{"compound": "ordered Ga0.6Al0.2In0.2As0.2Sb0.8", "space_group": "Cm", "method": "r²SCAN", "cell volume per atom [Å^3/atom]": 28.7}
{"compound": "1T-MnLi2O2", "system": "N at the O position (N_O), doped with 25% nitrogen", "method": "revPBE", "net magnetic moment of the simulation cell (spin only) [Bohr magnetons]": 9, "maximum site-projected spin moment [Bohr magnetons]": 4.333}
{"compound": "Al4CuPt3", "space_group": "R3", "system": "Si at the Al position (Si_Al) (next to 1 Cu and 6 Pt), substitution level 1/16", "method": "GGA-PBEsol", "a-axis length [angstrom]": 6.854, "unit-cell parameter c [angstrom]": 8.343, "average nearest-neighbor distance at the 7-coordinate dopant site [angstrom]": 2.543, "relative change in mean atomic volume [%]": -0.246}
{"compound": "PbHf2Si3N8", "space_group": "Pm", "method": "GGA-PBE", "crystal density [g cm⁻³]": 6.588, "mean nearest-neighbor separation [angstrom]": 1.843, "a-axis length [angstrom]": 8.130, "unit-cell parameter b [angstrom]": 3.185, "unit-cell parameter c [angstrom]": 8.296, "conventional unit cell angle β [°]": 116.8}
{"compound": "ordered K0.5Na0.5Au2", "space_group": "P6_3mc", "method": "PBE+D3", "remark": "doubtful: it includes the strain energy of another functional's geometry", "formation energy per atom [eV atom⁻¹]": -0.16}
{"compound": "Co7Fe9", "space_group": "Pm-3m", "method": "r²SCAN", "mean density of states in a window of roughly ±0.4 eV centred on E_F [states/eV per atom]": 0.298, "spin polarization P close to the Fermi level [%]": -12.23, "maximum site-projected spin moment [Bohr magnetons]": 3.028}
{"compound": "orthorhombic ThGe₂", "space_group": "Cmmm", "system": "Ba substitutional on Th, 10% Ba-doped", "method": "r²SCAN", "a-axis length [angstrom]": 4.011, "unit-cell parameter b [angstrom]": 17.20, "unit-cell parameter c [angstrom]": 4.171, "average nearest-neighbor distance at the 10-coordinate dopant site [angstrom]": 3.275, "relative change in mean atomic volume [%]": 2.007}
{"compound": "Pd3Mg2O8", "space_group": "P6_3mc", "system": "Cu at the Pd position (Cu_Pd), substitution level 1/6", "method": "r²SCAN", "calculated energy gap between occupied and unoccupied states [eV]": 0.193}
{"compound": "BaSnF6", "space_group": "R-3", "system": "Bi substituting for Sn, 1 in 4", "method": "GGA-PBEsol", "a-axis length [angstrom]": 6.321, "unit-cell parameter c [angstrom]": 15.95, "average nearest-neighbor distance at the 6-coordinate dopant site [angstrom]": 2.137, "relative change in mean atomic volume [%]": 4.826}
{"compound": "BiRuO3", "space_group": "R3c", "method": "r²SCAN", "mean density of states in a window of roughly ±0.4 eV centred on E_F [states/eV per atom]": 0.588}
{"compound": "RhPt3", "space_group": "Pm-3m", "method": "GGA-PBEsol", "cell volume per atom [Å^3/atom]": 14.6}
{"compound": "(11-20)-oriented ordered Hg0.5Zn0.5Se0.5Te0.5 surface", "space_group": "R3m", "system": "d_slab = 6.6 Å", "method": "r²SCAN", "ionization energy [eV]": 5.55}
{"compound": "ZnLiPS4", "space_group": "I-4", "system": "Sn at the P position (Sn_P), substitution level 1/5", "method": "r²SCAN", "a-axis length [angstrom]": 5.729, "unit-cell parameter c [angstrom]": 9.282, "average nearest-neighbor distance at the 4-coordinate dopant site [angstrom]": 2.383, "relative change in mean atomic volume [%]": 2.359}
{"compound": "AlB3P4", "space_group": "P-43m", "method": "GGA-PBE", "bulk elastic modulus [GPa]": 129}
{"compound": "(110)-oriented ordered Ba0.75Sr0.25 surface", "space_group": "Fm-3m", "system": "d_slab = 6.8 Å", "method": "rSCAN", "mean density of states in a window of roughly ±0.2 eV centred on E_F [states/eV per atom]": 1.435}
{"compound": "zinc-blende AlAs", "space_group": "F-43m", "system": "(110) surface, 4.1 Å film", "method": "GGA-PBE", "mean nearest-neighbor separation [angstrom]": 2.414, "height difference between the highest and lowest nuclei in the film [angstrom]": 2.486, "minimum atomic pair distance r_min [angstrom]": 2.414}